Simulation summary

| Compound | System | Theory | Remark | Result |
|---|---|---|---|---|
| the gas-phase dissociative ionization e⁻ + SiCl2BrI → SiCl2I⁺ + Br + 2 e⁻ | - | r2SCAN-D4//ωB97X-D3(BJ) | not checked against measurements | thermochemical reaction threshold ΔE(0 K) 11.40 eV |
| amorphous InGaZnO4 with a low mass density of 5.53 g cm⁻³ | H atom (neighbours Ga at 1.74 Å (which has 4 O), Zn at 1.83 Å (3 O), Zn at 2.14 Å (4 O); nearest O at 2.58 and 2.63 Å) at interstitial H (charge -1; as H on metal; nearest metals Ga at 1.7 Å, Zn at 1.8 Å, Zn at 2.1 Å, Zn at 3.3 Å and Ga at 3.7 Å) | r²SCAN | such values missed their lab check, which had only other elements; a learned potential made the glass; usually not the lowest form at this charge; includes a lasting rearrangement of the glass | C_Q(²H) 0.049 MHz; η (EFG) 0.39 |
| gaseous AlH2Br | name: bromodihydridoaluminium | CCSD(T)//ωB97X-D3(BJ) | - | IP_vert 10.83 eV; IP_ad 10.48 eV |
| the gas-phase dissociation Hf(MeCp)2(OMe)⁻ → Hf(MeCp)(OMe) + MeCp⁻ | - | ωB97M-V//ωB97X-D3(BJ) | not checked against measurements; spin-contaminated; more diffuse functions might bind the anion more | dissociation energy D_0 2.73 eV |
| the aqueous conversion of [TaO(C4H5O4)(OH)2(H2O)2] (distorted octahedral, singlet, ligand bound by 1 carboxyl O, protonated at carboxyl O) to [Ta(C4H5O4)(OH)4] (octahedral, singlet, ligand bound by 2 carboxyl O, protonated at carboxyl O) | balanced by liquid water; ligand, in any protonation state: succinate | r2SCAN-D4/SMD//B3LYP-D4 with no outer waters | not checked against measurements | standard Gibbs energy change at 25 °C 4.5 kJ/mol |
| La-doped wurtzite AlN with La on 33.3% of cation sites | (0001) film at +3% biaxial strain, one quasi-random Al32La16N48 cell | r2SCAN+rVV10 | not checked against measurements | open-circuit longitudinal sound velocity along the c axis 7.03 km/s |
| adsorbate-free Si(100) with buckled Si-Si dimers in a p(2×2) arrangement | C atom (in CH3Zn; bonded to 3 H and Zn) of reacted ZnMe2 (split into CH3Zn (on Si) and CH3 (on Si)), coverage 0.85 per nm² | HSE06 ΔSCF on r2SCAN+rVV10 geometries | not checked against measurements; other products may be lower | core-level C 1s binding-energy shift (relative to C bonded to 3 H and Zn in gaseous ZnMe2) -1.04 eV |
| gaseous InMe3(PH3) | name: trimethyl(phosphine)indium | binary-encounter-Bethe (BEB) theory on Hartree-Fock orbitals with an ωB97M-V threshold | not checked against measurements | electron-impact total ionization cross section (TICS) at 70 eV 18.5 Å²; electron-impact total ionization cross section (TICS) at 100 eV 17.8 Å²; electron-impact total ionization cross section (TICS) at 200 eV 13.9 Å²; electron-impact total ionization cross section (TICS) at 500 eV 8.17 Å²; electron-impact total ionization cross section (TICS) at 1000 eV 4.97 Å² |
| a-InGaZnO (In:Ga:Zn = 2:2:1) | Zn atom (bonded to 4 O and 1 H; to 4 O without the defect; 1.81 Å from the defect) at interstitial H (charge -1; as H on metal; nearest metals Ga at 1.7 Å, Zn at 1.8 Å, Zn at 2.7 Å, Ga at 3.0 Å and Ga at 3.1 Å) | LAK on r2SCAN geometries | such values missed their lab check; a learned potential made the glass; usually not the lowest form at this charge | ⁶⁷Zn NQCC (C_Q) 10.8 MHz |
| Cu2O(100) with 5.6×10¹⁴ cm⁻² bridging OH (copper native oxide model) | tricarbonyl(trimethylenemethane)ruthenium adsorbed on a full inhibitor layer of acetylacetone (enol) (bound by Hacac + OH* → C5H7O2* + H2O; 2.8 per nm²), less one molecule per cell,, 1.43 nm² cell, gas at 10 Pa | transition-state theory on rev-vdW-DF2//r2SCAN+rVV10 | not checked against measurements; with estimated vibrations | log10(θ) at adsorption-desorption equilibrium for the intact molecule, 250 °C, reactions ignored -9.5 |
| gaseous SiH3Br⁻ | doublet, anion of: bromosilane | ωB97X-D3(BJ) | the ion is at best metastable | Hirshfeld charge on Si -0.05 e; algebraically smallest Hirshfeld charge of an individual hydrogen atom -0.15 e; maximum Hirshfeld partial charge among the H atoms -0.12 e; Hirshfeld charge on Br -0.56 e; Hirshfeld atomic spin population of silicon 0.64; lowest Hirshfeld spin population on a single H atom 0.02 |
| the aqueous cleavage of the Ge-H bond of GeH(GeH3)(OH)-H (a cluster model of germanium) by HF2⁻ | 3 further explicit waters, etchant at 1 mol/L, an alternative to the lowest path found, associative path | ωB97M-V/SMD//B3LYP-D4 | this method missed its lab check; rough, as a constrained structure stands in for a saddle; ωB97M-V's barriers for Ge and SiGe are far above those from measured etch rates | activation free energy at 25 °C (largest rise from the reactants or any earlier minimum) 117.8 kJ/mol |